First-principles data

Task: estimate the r2SCAN result for a Ga atom (bonded to 4 O; 3.93 Å from the defect) at an O vacancy holding two H (charge 0; as two H on metals; the missing O was bonded to 1 In, 1 Ga and 1 Zn; nearest metals Ga at 2.0 Å, Zn at 2.2 Å, In at 2.2 Å, Ga at 3.0 Å and Zn at 3.7 Å) in amorphous InGaZnO4 of low density (4.75 g/cm³) (remark: not checked against measurements; a learned potential made the glass; with the core hole its sign may differ).
Answer: initial-state Ga 1s core-level shift (CLS) from the mean Ga binding energy in the defect-free film 0.34 eV and ΔEB(Ga 1s, initial state) with respect to the same site in the defect-free cell 0.05 eV